DFT results

| Compound | Space group | Functional | Result |
|---|---|---|---|
| ZrNi6Si4 | P-6m2, #187 | DFT-HSE06 | C44 110.4 GPa; Poisson's ratio (Hill) 0.306 |
| CsTlZn2Sb2 | P-3m1, #164 | PET-OMat-S (machine-learned potential) | C44 10.78 GPa; Poisson's ratio (Hill) 0.233; longitudinal wave velocity of the polycrystalline aggregate 2.693 km s⁻¹; S-wave velocity of the polycrystalline material 1.589 km s⁻¹; elastic Debye temperature θ_D 161.5 K |
| Co4CuGa5 | P4/mmm, #123 | PET-OMat-S (machine-learned potential) | C44 79.29 GPa; Poisson's ratio (Hill) 0.340; longitudinal wave velocity of the polycrystalline aggregate 5.023 km s⁻¹; S-wave velocity of the polycrystalline material 2.474 km s⁻¹; elastic Debye temperature θ_D 357.8 K |
| gallium(III) sulfide (Ga2S3) | I41md, #109 | DFT-PBEsol | C44 20.77 GPa; Poisson's ratio (Hill) 0.249; longitudinal wave velocity of the polycrystalline aggregate 4.103 km s⁻¹; S-wave velocity of the polycrystalline material 2.372 km s⁻¹; elastic Debye temperature θ_D 270.6 K |
| IrNiCu2 | P4mm, #99 | SevenNet-l3i5 (machine-learned potential) | C44 84.76 GPa; Poisson's ratio (Hill) 0.331; longitudinal wave velocity of the polycrystalline aggregate 4.229 km s⁻¹; S-wave velocity of the polycrystalline material 2.128 km s⁻¹; elastic Debye temperature θ_D 305.9 K |
| Ti2CrIr | P4/mmm | MACE-MPA-0 (machine-learned potential) | C44 68.65 GPa; Poisson's ratio (Hill) 0.322 |
| Na3Bi3ZrS8 | R-3m | MACE-MPA-0 (machine-learned potential) | C44 17.66 GPa; frequency of the highest optical mode at Γ in the computed cell 278.0 cm^-1; Poisson's ratio (Hill) 0.248; longitudinal wave velocity of the polycrystalline aggregate 3.793 km s⁻¹; S-wave velocity of the polycrystalline material 2.196 km s⁻¹; elastic Debye temperature θ_D 246.8 K |
| Y4Ag2ZnAl | R-3m, #166 | PET-OMat-S (machine-learned potential) | C44 22.96 GPa; Poisson's ratio (Hill) 0.317; longitudinal wave velocity of the polycrystalline aggregate 4.070 km s⁻¹; S-wave velocity of the polycrystalline material 2.107 km s⁻¹; elastic Debye temperature θ_D 243.7 K |
| Au3Ag2 | I4/mmm | PET-OMat-S (machine-learned potential) | C44 29.39 GPa; Poisson's ratio (Hill) 0.417; longitudinal wave velocity of the polycrystalline aggregate 3.064 km s⁻¹; S-wave velocity of the polycrystalline material 1.156 km s⁻¹; elastic Debye temperature θ_D 149.4 K |
| CaPt3Al2 | P6/mmm | SevenNet-0 (machine-learned potential) | C44 38.09 GPa; Poisson's ratio (Hill) 0.365; longitudinal wave velocity of the polycrystalline aggregate 4.285 km s⁻¹; S-wave velocity of the polycrystalline material 1.973 km s⁻¹; elastic Debye temperature θ_D 252.2 K |
| Ru4AuAl5 | P4/mmm, #123 | PET-OMat-S (machine-learned potential) | C44 88.71 GPa; Poisson's ratio (Hill) 0.285; longitudinal wave velocity of the polycrystalline aggregate 5.786 km s⁻¹; S-wave velocity of the polycrystalline material 3.171 km s⁻¹; elastic Debye temperature θ_D 436.2 K |
| Hf2GaN | R-3m, #166 | PET-MAD-S 1.6 (machine-learned potential) | C44 87.29 GPa; Poisson's ratio (Hill) 0.228; longitudinal wave velocity of the polycrystalline aggregate 4.802 km s⁻¹; S-wave velocity of the polycrystalline material 2.851 km s⁻¹; elastic Debye temperature θ_D 377.3 K |